Calculated properties

mercury beryllium selenide HgBe2Se3 (No. 43), spin polarization neglected / DFT-r2SCAN / crystal density: 6.12 g/cm³ / cohesive energy per atom: 3.27 eV/atom
Hg2MoO3(SeO3) (No. 57) / DFT-r2SCAN / crystal density: 7.07 g/cm³ / energy relative to competing phases: -4 meV atom⁻¹ / cohesive energy per atom: 3.82 eV/atom
yttrium palladium antimonide YPd5Sb (No. 123) / DFT-r2SCAN / crystal density: 9.74 g/cm³ / energy relative to competing phases: 6 meV atom⁻¹ / cohesive energy per atom: 4.58 eV/atom / N(EF): 0.23 per eV per atom
strontium bismuth nitride Sr3BiN (No. 194) / DFT-r2SCAN / crystal density: 5.44 g/cm³ / energy relative to competing phases: 14 meV atom⁻¹ / cohesive energy per atom: 3.54 eV/atom